Simulation summary

## Co₃MoSi₄ (R3, No. 146), -0.5% biaxial strain in the (0001) plane
r2SCAN results
(0001) out-of-plane strain: 0.414 %